formula & case & functional & remark & N 1s core-level binding energy relative to EF (calibrated against one experimental peak) [eV] & XPS chemical shift of N 1s from the substrate component [eV] & initial-state component of the N 1s binding energy shift with respect to the substrate line [eV] & relaxation contribution to the N 1s chemical shift with respect to the substrate peak [eV] \\
\hline
clean (100) facet of the cubic polymorph of TaN (distorted structure) & surface N atom (bonded to 4 Ta, and to Hf of the adsorbate; 0.2 Å above the adsorbate-free surface's top heavy atom) beside intact adsorbed Hf(NEtMe)4, adsorbed at a surface density of 0.65 × 10¹⁴ per cm² & r2SCAN ΔSCF on r2SCAN+rVV10 geometries & its lab check passed, but had no case like this; the thin slab distorts; the surface is metastable, as it has a lower form; the slab is probably too thin, so it may be 0.4 eV off & 397.83 & -0.59 & -0.72 & 0.13 \\